{"formula": "Hf2ZrSi2", "sg": "P4/mbm", "case": "(210) surface", "xc": "r²SCAN", "work function [eV]": 3.9}
{"formula": "Ba3La4O9", "sg": "R3", "xc": "HSE06", "formation energy [eV per atom]": -3.1}
{"formula": "AgMnTeO6", "sg": "C2", "xc": "r2SCAN+U", "bulk modulus [GPa]": 116}
{"formula": "ZnNb7S16", "sg": "P2/c", "xc": "r2SCAN+rVV10", "formation energy [eV per atom]": -1.1}
{"formula": "Ge10Se17F6", "sg": "C2", "xc": "r2SCAN+rVV10", "volume [Å³ per atom]": 26}
{"formula": "USbSe", "sg": "P4/nmm", "xc": "r²SCAN", "formation energy [eV per atom]": -1.2}
{"formula": "Ca3La2Ni7", "sg": "P-3m1", "xc": "r2SCAN+rVV10", "remark": "the magnetic order is undecided", "magnetic moment [μB per atom]": 0.0}
{"formula": "ScTe", "sg": "P4/nmm", "xc": "PBEsol", "shear modulus [GPa]": 37, "Young's modulus [GPa]": 93}
{"formula": "MgAl6SiAs8(100) surface", "sg": "Pmn2_1", "xc": "r²SCAN", "surface energy [J/m²]": 0.7}
{"formula": "TlBi15O8F32(001) surface", "sg": "P1", "xc": "r2SCAN+rVV10", "surface energy [J/m²]": 0.5}
{"formula": "CaCd3S4", "sg": "Pmn2_1", "xc": "r2SCAN+rVV10", "density [g/cm³]": 3.99, "energy above competing phases [meV/atom]": 94, "cohesive energy [eV/atom]": 3.42}
{"formula": "YRhSn", "sg": "P-62m", "case": "elements: metals", "xc": "r²SCAN", "energy of the cheapest swap of two unlike atoms [eV]": 1.89}